Computed values

Calculations on a Mn–F defect pair (Mn_Ga–F_i) in GaN (charge 0, spin 3/2, about Cs symmetry, nucleus: Ga with 4 N at 1.94 to 1.98 Å, 3.22 Å from the atom with the most spin, mean of 2 alike) with HSE06 (remark: the isotropic part lacks core polarization) yield a ⁶⁹Ga A-tensor eigenvalue of least magnitude of 18.0 MHz, an intermediate-magnitude principal value of the ⁶⁹Ga hyperfine tensor of 18.1 MHz and a principal value of A(⁶⁹Ga) with the greatest magnitude of 21.5 MHz.